Simulation summary

formula; system; functional; remark; Ta-F distance at the transition state (a bond that the reaction forms) [Å]; O-H distance at the transition state (a bond that the reaction forms) [Å]; scissile F–H bond length in the transition structure [Å]; scissile O–Ta bond length in the transition structure [Å]
amorphous Ta₂O₅ with a surface OH density of 4.7 nm⁻²; etch step *Ta + *OH + HF(g) → *Ta-F + H2O(g) (HF turning OH into H2O), at a site with one Ta that starts bonded to O at 1.88, O at 1.93, O at 1.98, O at 2.01, O at 2.02 and O at 2.14 Å, 1.27 nm² cell; r²SCAN+rVV10; "one patch of a glass that a learned potential made; the saddle covers only a later part of the step; the surface is metastable, as it has a lower form"; 2.62; 1.20; 1.12; 2.08